Computed values

| Formula | Space group | Functional | net magnetic moment μ [Bohr magnetons per atom] |
|---|---|---|---|
| BeZn<sub>3</sub>S<sub>4</sub> | R3m | r2SCAN+rVV10 | 0.00 |
| Au<sub>4</sub>Ru<sub>2</sub>Hf<sub>3</sub> | I4/mmm | r²SCAN | 0.04 |
| sodium hexafluorophosphate (NaPF<sub>6</sub>) | Fm-3m | r²SCAN | 0.00 |
| In<sub>2</sub>Zn<sub>3</sub>Se<sub>6</sub> | R3 | r2SCAN+rVV10 | 0.00 |
| sodium yttrium chloride (Na<sub>3</sub>YCl<sub>6</sub>) | Fddd | r2SCAN+rVV10 | 0.00 |
| BeCuLa<sub>3</sub>S<sub>6</sub> | P6<sub>3</sub> | r²SCAN | 0.00 |
| Tc<sub>2</sub>MoHf | Fm-3m | r2SCAN+rVV10 | 0.00 |
| Pb<sub>2</sub>Li<sub>4</sub>CsCl<sub>13</sub> | P-1 | r2SCAN+rVV10 | 0.00 |
| Al<sub>2</sub>LiNaO<sub>4</sub> | R-3m | HSE | 0.00 |
| TlTh<sub>2</sub>C<sub>2</sub>Te<sub>2</sub> | C2/m | r²SCAN | 0.00 |
| TaScHg<sub>2</sub>O<sub>6</sub> | R-3 | r2SCAN+rVV10 | 0.00 |
| Al<sub>10</sub>Hg<sub>2</sub>Mn<sub>7</sub> | P4/nmm | r²SCAN | 0.00 |
| TaTi<sub>2</sub>AgS<sub>6</sub> | R-3 | r2SCAN+rVV10 | 0.00 |
| CoTcSc<sub>2</sub> | Fm-3m | r²SCAN | 0.00 |
| Pt<sub>3</sub>Rb<sub>2</sub>S<sub>4</sub> | Fmmm | r²SCAN | 0.00 |
| InRh<sub>2</sub>Ge | Pmmn | GGA-PBEsol | 0.00 |
| cesium hexafluoroiodate(V) (CsIF<sub>6</sub>) | R-3 | vdW-DF-cx | 0.00 |
| AgSrGe | P6<sub>3</sub>/mmc | GGA-PBE | 0.09 |
| ZrAlTe | Cmcm | GGA-PBE | 0.00 |
| Rh2BeSi | Fm-3m | r²SCAN | 0.00 |
| Ru<sub>3</sub>Ni<sub>3</sub>ScP<sub>4</sub> | Pm | GGA-PBEsol | 0.00 |
| V<sub>2</sub>HfScSi<sub>2</sub> | I4mm | r²SCAN | 0.00 |
| Ru<sub>2</sub>LaP<sub>2</sub> | I4/mmm | r²SCAN | 0.00 |
| Zn<sub>3</sub>Cu<sub>2</sub>Ni | P-3m1 | r²SCAN | 0.00 |